First-principles data

When a (112)-oriented CuP₂Th surface (P4/nmm) is calculated with r²SCAN, the r2SCAN-calculated energy of nondissociative adsorption of NH₃ is -1.15 eV. We ran r²SCAN on a (001)-oriented Co₂LuSi₂ surface (I4/mmm) and found that its r2SCAN-calculated energy of nondissociative adsorption of NH₃ is -0.98 eV. When a (102)-oriented AsCuPTh surface (P4/nmm) is calculated with r²SCAN, the r2SCAN-calculated energy of nondissociative adsorption of NH₃ is -1.05 eV.